First-principles data

With optB88-vdW//rev-vdW-DF2, we obtain for Rh(cod)Cp adsorbed on Rh(211) precovered with 7.9 O per nm² (1.78 nm² cell, cod: 1,5-cyclooctadiene) (remark: the same calculation in rev-vdW-DF2 missed its lab check on clean surfaces) a formation energy (against Rh(cod)Cp(g)) of -1.10 eV and a change in adsorption energy from the clean surface (positive if weaker) of 1.97 eV.
Calculations on the sublimation Au2(C10H17N2)2(s) → Au2(C10H17N2)2(g) (C10H17N2 has SMILES CC1(C)CC2CC(C)(C)[N-]C2=N1) (molecular crystal of Pbca symmetry, primitive cell containing 4 formula units) with rev-vdW-DF2 (remark: this method missed its lab check on differences between like compounds; this functional's sublimation energies depend on the pseudopotentials) yield a sublimation enthalpy at 298 K of 158.2 kJ/mol.
With HSE06 hybrid DFT, we obtain for Si incorporated on the Al sublattice neighboring C incorporated on the N sublattice in AlN (aluminum nitride) (charge +1, spin 1/2, about Cs symmetry, nucleus: N with 4 Al at 1.87 to 1.93 Å, 3.07 Å from the atom with the most spin) an isotropic ¹⁴N hyperfine coupling a of 6.74 MHz, an axial ¹⁴N hyperfine coupling b (A∥ = a + 2b) of 3.62 MHz, a quadrupole coupling eQVzz/h of ¹⁴N of 0.52 MHz, a field-gradient asymmetry η of 0.40, a net spin on the atom (in its Voronoi cell) of 0.066 electrons and a net s spin on the atom (in its PAW sphere) of 0.003 electrons.
Calculations on the band of the bend of OH bonded to Si (mixed with the Si-O stretch of OH bonded to Si; motion of the slab's own bonds; one mode per cell) at the reacting site before the step O-H* + SiH2I2 → O-SiH2I* + HI on α-cristobalite SiO2(101) with 4.9 single silanols per nm² (1.6 nm² cell) with r2SCAN+rVV10 (remark: not checked against measurements) yield an infrared intensity (per cell, field normal to the surface) of 2.2 km/mol.
Calculations on a H interstitial neighboring Mg incorporated on the B sublattice in h-BN (at the measured lattice, charge -1, spin 1/2, about Cs symmetry, nucleus: N with 2 B at 1.39 to 1.40 Å and 1 Mg at 1.95 Å, 3.97 Å from the atom with the most spin, mean of 2 alike) with r2SCAN on HSE06 geometries (remark: this charge is never the stable one) yield a quadrupole coupling eQVzz/h of ¹⁴N of -2.87 MHz and a net spin on the atom (in its Voronoi cell) of 0.002 electrons.
With r2SCAN+rVV10, we obtain for a shorted capacitor of wurtzite Al0.67Sc0.33N (0001) between Ta-ended TaN(111) electrodes (8 cation planes thick, ordered alloy with zigzag chains of the rarer cation, rock-salt TaN strained to fit the film, abrupt single-domain model, polarized from bottom to top, with one N vacancy in the outermost layer at the bottom interface, one per 55 Å², neutral cell, planes counted from the interface that the polarization points away from) (remark: not checked against measurements; the electrode is strained by up to 5.4%; an electrode reconstructed) an out-of-plane polar cation-anion offset in cation plane 7 of 0.49 Å and an out-of-plane polar cation-anion offset in cation plane 8 of 0.46 Å.
With HSE06 on r2SCAN geometries, we obtain for an In atom (with a share of the trapped electrons; neighbours O at 2.09, 2.10 and 2.11 Å; nearest metal In at 2.74 Å; 2.12 Å from the defect) at an O vacancy (charge 0; the missing O was bonded to 3 In and 1 Zn; nearest metals In at 1.8 Å, In at 2.1 Å, Zn at 2.4 Å, In at 2.4 Å and Ga at 2.9 Å) in amorphous phase of In-Ga-Zn-O with 3:1:1 cation stoichiometry (remark: such values missed their lab check, which had only other elements; a learned potential made the glass) a quadrupole coupling C_Q of ¹¹⁵In of 266 MHz and a field-gradient asymmetry η of 0.34.
Calculations on a bilayer of H-WSeTe (Se-W-Te from the bottom) in AbA CbC stacking (anion positions in capital letters, lowest atomic plane first) with optB86b-vdW (remark: not checked against measurements) yield a valence band maximum relative to the vacuum above of -4.231 eV and a conduction band minimum relative to the vacuum above of -3.345 eV.
Calculations on the gas-phase abstraction Ru(cymene)(chd) + CH3 → Ru(cyclo[CH2CHCHCHCHCH])(cymene) + CH4 (chd: 1,3-cyclohexadiene, cymene: p-cymene) with PW6B95-D3(BJ)//ωB97X-D3(BJ) (remark: the same calculation in ωB97M-V missed its lab check on activation energies) yield an activation enthalpy at 298 K (from separated reactants, doublet path) of 20.2 kJ/mol.
Calculations on a single Mn adatom on Ru(10-10) with DFT (PBEsol) yield a distance to the nearest Ru atom (at the easiest hop's saddle) of 2.27 Å, a height above the clean surface's outermost atom (at the easiest hop's saddle) of 1.48 Å, a Bader charge (at the easiest hop's saddle) of 0.50 e and a magnitude of its Hirshfeld spin moment (at the easiest hop's saddle) of 3.90 μB.
Calculations on a vacant Si site on the Si-terminated (10-11) facet of NbSi2 in the C40 structure (surface atoms displaced to the lowest-energy structure found in the as-cut cell) with r2SCAN + transition-state theory with r2SCAN vibrations (remark: this method missed its lab check on pure metals' adatoms; its lowest form is 2 × Si vacancy plus Si adatom; a lower path may exist; this form of the face wouldn't be stable in equilibrium) yield a log10 of the defect's own diffusion coefficient in cm²/s at 300 °C (across [010]) of -11.2, a log10 of the surface mass-transport diffusivity δD in cm³/s at 100 °C (across [010], stoichiometric crystal) of -29.0, a log10 of the surface mass-transport diffusivity δD in cm³/s at 300 °C (across [010], stoichiometric crystal) of -22.0 and a log10 of the surface mass-transport diffusivity δD in cm³/s at 400 °C (across [010], stoichiometric crystal) of -20.0.
With r2SCAN molecular dynamics, we obtain for one impact of a neutral 25 eV Kr atom on adsorbate-free monoclinic HfO2(-111) (along the surface normal, aiming point 0.1 Å from the uppermost Hf atom, trajectory missing O at the top by 1.69 Å and Hf 0.9 Å below the top by 0.10 Å, 0 K slab) (remark: the total energy wasn't well conserved; one trajectory, not a mean) a kinetic energy of the atoms that stay (at the run's end, after 625 fs) of 4.96 eV, a gain in potential energy (at the run's end, after 625 fs) of 5.69 eV and an energy carried off by the damping that stands for the surrounding solid (at the run's end, after 625 fs) of 9.76 eV.
Calculations on a shorted capacitor of polar (Pca21) Hf0.5Zr0.5O2 (001) between TiC(110) electrodes (8 cation planes thick, ordered alloy, rock-salt TiC strained to fit the film, single domain, polarization counted from cubic fluorite, at the interface that the polarization points away from) with r2SCAN+rVV10 (remark: not checked against measurements; an electrode reconstructed; an interface reacted; the film reconstructed here) yield an areal density of contacts from the film's Zr to the electrode's C of 3.8 per nm², a shortest length of contacts from the film's Zr to the electrode's C of 2.27 Å, a mean length of contacts from the film's Zr to the electrode's C of 2.38 Å, an areal density of contacts from the film's Hf to the electrode's C of 3.8 per nm², a shortest length of contacts from the film's Hf to the electrode's C of 2.27 Å and a mean length of contacts from the film's Hf to the electrode's C of 2.47 Å.
With r2SCAN meta-GGA, we obtain for Al-doped ZnSe (F-43m, 6.9×10²⁰ cm⁻³, 3.12% of Zn sites substituted) (without spin-orbit coupling, periodic arrangement of neutral dopant atoms, undoped bulk r2SCAN cell dimensions) (remark: not checked against measurements) a shift of the valence band edge on doping (aligned at the host's cores) of -0.065 eV, a spectral weight kept by the valence band edge of 98 %, a share of the valence band edge on Al of 0.1 %, a shift of the conduction band edge on doping (aligned at the host's cores) of -0.063 eV, a spectral weight kept by the conduction band edge of 100 % and a share of the conduction band edge on Al of 1.8 %.
With r2SCAN+rVV10, we obtain for a freestanding Hf0.5Zr0.5O2 membrane with (001) faces and 6 cation layers, derived from the monoclinic P21/c polymorph (2×1 cell with Hf and Zr in alternating planes, unpassivated surfaces, 2 Nd replacing Hf and 1 O vacancy per 53-Å² cell, dopants centrally placed) (remark: not checked against measurements; its sign can depend on which middle layer the dopants took) a change on doping in the vacuum-level step (face with the higher vacuum level before doping minus face with the lower vacuum level before doping) of -0.28 eV.
With PBEsol on r2SCAN geometries, we obtain for the recoil ejection of H from the surface of hydrogen-terminated silicon (111) surface (one H per topmost atom) after uptake of 5.2 HCl per square nanometer (1.15 nm² slab at 0 K, H launched along the outward normal from 2.27 Å below the top atom, 1 bond to substrate Si) (remark: the same calculation in r2SCAN missed its lab check on differences between elements' cohesive energies) a frozen-atom removal energy (to take neutral H far away with every atom frozen) of 3.73 eV.
With r2SCAN+rVV10, we obtain for a shorted FeCAP made of (001)-oriented Pca21 HfO2 and (111)-oriented, carbon-terminated TiC electrodes (8 cation planes thick, rock-salt TiC strained to fit the film, single domain, polarization counted from cubic fluorite, at the interface that the polarization points away from) (remark: not checked against measurements; an electrode reconstructed; an interface reacted) an areal density of contacts from the film's O to the electrode's C of 2.5 per nm², a shortest length of contacts from the film's O to the electrode's C of 1.38 Å, a mean length of contacts from the film's O to the electrode's C of 1.39 Å, an areal density of contacts from the film's O to the electrode's Ti of 17.8 per nm², a shortest length of contacts from the film's O to the electrode's Ti of 2.00 Å and a mean length of contacts from the film's O to the electrode's Ti of 2.11 Å.
With RPBE ΔSCF on r2SCAN+rVV10 geometries, we obtain for an Al atom (bonded to C and 2 Cl, and to 3 Cu of the surface) of intact adsorbed AlMeCl2 on bare Cu(111) surface (coverage 1.14 × 10¹⁴ cm⁻²) (remark: its lab check passed, but had no case like this; its calibration, in a metal, may not carry over) a core-level Al 2p3/2 binding energy (from the Fermi level, calibrated to one measured line) of 73.32 eV.
With HISS, we obtain for a substitutional O on the site of a threefold As with three Ga neighbours, near the interface between HfO2 and GaAs(110) (d = 1.1 Å from interface 2 into GaAs, lower GaAs(110)/HfO2 interface) (remark: one site in one model; the defect moves or rebonds away from this site; includes a wider rearrangement of the stack; the same calculation in HSE06 missed its lab check) a transition level above valence band of GaAs (0/-2) of 0.90 eV.
Calculations on the reaction O-AlMe2* + N2O → O-AlMe(OMe)* + N2 (oxidant's insertion; following O-H* + AlMe3 → O-AlMe2* + CH4; the grafted Al is bonded to one O and one OH of the surface) on α-Al2O3(0001), hydroxylated, 15.3 bridging OH groups/nm² (lateral cell area of 1.37 nm²) with transition-state theory on ωB97M-V//r2SCAN+rVV10 (remark: not checked against measurements) yield a log10 of the rate constant of crossing the barrier in s⁻¹ (from the adsorbed state, 300 °C) of -4.8 and a log10 of the rate constant of crossing the barrier in s⁻¹ (from the adsorbed state, 400 °C) of -2.3.
Calculations on Al0.67Sc0.33N in the layered hexagonal phase constrained to stay flat, with As replacing 4.17% of the anions (fully relaxed, single Al32Sc16N46As2 SQS) with DFT (PBEsol) (remark: not checked against measurements) yield a lattice constant a of 3.490 Å and a lattice constant c of 4.267 Å.
With harmonic transition-state theory on RPBE//rev-vdW-DF2, we obtain for the reaction Ir(CH2CHCH2)3* → Ir(CH2CHCH2)2* + CH2CHCH2* on Ir(111) precovered with 3.7 NH per nm² (1.61 nm² cell) (remark: counts from the reactant's rearranged layer; the top may be too high, as its layer is in a higher form than the reactant's; the search may have missed a lower arrangement of the layer; any barrier to entering the layer is left out; DFT didn't follow the whole path; the saddle is mainly another motion than the bond's breaking; may be too fast, as any rise to the separated fragments isn't counted) a log10 of the reaction probability per collision from the gas (300 °C, if the layer doesn't block it) of -20.6.
With transition-state theory on r2SCAN+rVV10, we obtain for the reaction Si-O + HBr → Si-Br + H-O of one molecule with one Si-O bond in x = 1.75 composition of a-SiOₓ modeled by Si40O70 (single typical site: bond length 1.62 Å, Si under attack with 4 O neighbors, departing O with 2 Si neighbors and a bond angle of 127°) (remark: not checked against measurements; the glass is a bond-switching model; rough, as the saddle's unstable mode wasn't resolved; the attacked bond doesn't fully break; no tunnelling or back reaction) a log10 of the prefactor in s⁻¹ (including the zero-point term, 900 °C) of 11.4.
With r2SCAN ΔSCF on r2SCAN+rVV10 geometries, we obtain for a surface Ge atom (bonded to 3 Ge, and to Cl of the adsorbate; 0.7 Å below the adsorbate-free surface's top heavy atom) beside intact adsorbed Si2Cl6 on bare Ge(100), with buckled dimers (p(2×2)) (coverage 0.78 per nm²) (remark: its lab check passed, but had no case like this; a 3p hole stands in for the 3d one; at best metastable, as a reacted form is lower) a core-level Ge 3d5/2 binding energy (from the vacuum level of the adsorbate-free surface, calibrated to one measured line) of 34.36 eV, a core-level Ge 3d5/2 binding-energy shift (relative to the substrate's own line) of 0.56 eV, an initial-state part of the Ge 3d5/2 shift (relative to the substrate's own line) of 0.52 eV and a final-state (screening) part of the Ge 3d5/2 shift (relative to the substrate's own line) of 0.04 eV.
Calculations on a surface N atom (bonded to H and 3 Ti, and to Al of the adsorbate; 0.2 Å above the adsorbate-free surface's top heavy atom) beside the adsorbed product of the step N-H* + AlMe3 → N-AlMe2* + CH4 on NH-terminated TiN(111) (1 ML of NH on the sites of the next N layer) (coverage 1.08 × 10¹⁴ cm⁻²) with r2SCAN+rVV10 (remark: an idealized termination; the product may have lower forms) yield a bond length N-H of 1.02 Å, a shortest bond length N-Ti of 2.10 Å, a longest bond length N-Ti of 2.30 Å and a bond length N-Al (to the adsorbate) of 2.03 Å.
Calculations on F_{i} diffusion in MoN (molybdenum nitride) (Pnma, No. 62) with r2SCAN+rVV10 on rescaled r2SCAN geometries (remark: not checked against measurements; the small cell strains the saddle, raising its energy) yield a migration barrier for diffusion within the (100) plane (without zero-point energy) of 2.11 eV and a migration barrier for diffusion within the (100) plane (with zero-point energy from r2SCAN) of 2.09 eV.
Calculations on an intermediate of the gas-phase ligand exchange IrCl(CO)3 + SiH(CH3)3 → IrH(CO)3 + SiCl(CH3)3 (singlet, whose only reacting bonds are the old Ir-Cl and the new Ir-H) with ωB97X-D3(BJ) yield an entropy at 298 K and 1 bar relative to the separated reactants of -175.7 J/(mol K), a Ir-Si distance (additional bond between the two reactants) of 2.44 Å, a Ir-Si Mayer bond order (additional bond between the two reactants) of 0.67 and a total Hirshfeld charge on the first reactant's atoms of 0.07 e.
With transition-state theory on r2SCAN+rVV10, we obtain for one HF molecule in amorphous GeO2 (at one cell's bottleneck, centred 3.02 Å from the nearest atom of the undisturbed glass, closest contact H to O 2.35 Å) (remark: not checked against measurements; a learned potential made the glass; a lower path may be missing; uncertain by an order of magnitude or more; a real film may be far more permeable) a log10 of the permeability in mol/(m s Pa) (that cell's, dilute gas, 200 °C) of -10.5 and a log10 of the permeability in mol/(m s Pa) (that cell's, dilute gas, 400 °C) of -11.2.
Calculations on the reaction Ti-O + NH3 → Ti-NH2 + H-O of one molecule with one Ti-O bond in TiSi2O6 in the amorphous state (at one typical 1.79 Å bond of the attacked TiO4 unit, leaving O attached to 1 Si and 1 Ti, its other bond at 129° to this one) with transition-state theory on r2SCAN+rVV10 (remark: not checked against measurements; a learned potential made the glass; other bonds change too; may be several orders of magnitude too high; the search is unsure in glasses with a metal; the attacked bond doesn't fully break; no tunnelling or back reaction) yield a log10 of the rate per bond in s⁻¹ (in equilibrium with the gas at 1 bar, 25 °C) of -21.7.
With RPBE on rescaled r2SCAN geometries, we obtain for the V_Al–He complex in Ir-Al compound IrAl (Pm-3m, No. 221) (He coordinated by 8 Ir and 6 Al, vacancy formation energy included, He referenced to He gas and removed Al to elemental Al) (remark: not checked against measurements; the real crystal is probably full of vacancies, unlike this ideal one) a solution energy (without zero-point energy) of 3.01 eV and a solution energy (with zero-point energy from r2SCAN) of 3.11 eV.
Calculations on Be-doped GaSb (F-43m, 2.7×10²⁰ cm⁻³, 1.56% of Ga sites substituted) (dopants: neutral and periodic, lattice: undoped r2SCAN+rVV10, site symmetry: -43m) with r2SCAN meta-GGA (remark: not checked against measurements) yield a mean nearest-neighbor distance of Be of 2.472 Å, a displacement of Be from the lattice site of 0.00 Å and a mean nearest-neighbor distance of the replaced atom in the undoped host of 2.643 Å.
Calculations on an F atom (in F5W; bonded to W, and to Ga of the surface) of the adsorbed product of the step WF6 → WF5* + F* on bare GaN(10-10) surface (coverage 1.01 × 10¹⁴ cm⁻²) with r2SCAN on r2SCAN+rVV10 geometries (remark: the product may have lower forms) yield a Bader charge of F (ground state) of -0.71 e, a Bader charge of F (with the core hole, counting its charge) of -0.02 e and an adsorbate's gain of Bader electrons with the core hole (which overstates the charge transfer) of 0.25.